First-principles data

## NbTaO3Se (P31m)
optB86b-vdW results
remark: doubtful: it includes the strain energy of another functional's geometry
enthalpy of mixing ΔH_mix from the P3m1 end members Ta2O3Se and Nb2O3Se: -2.748 meV per atom

## HfNi2Si2 (I4/mmm), Ga substituting for Si, under -1.6% of biaxial strain in the (001) plane, 25% Ga
BLYP results
N(E) within ~0.4 eV of E_F: 0.624 states/eV per atom

## Ni2GeSi (P21/m), neutral Ni-on-Ge antisite, 32-atom cell
DFT-r2SCAN results
N(E) within ~0.4 eV of E_F: 0.381 states/eV per atom

## AlIn3P3As (Pm), neutral indium vacancy (site 1 of 3), 32-atom cell
PBE+D3(BJ) results
remark: doubtful: the moment doesn't fit the electron count, so bands are partly filled on this k-mesh
cell spin magnetic moment: 1.35 Bohr magnetons
maximum spin magnetic moment on a single atom: 0.270 Bohr magnetons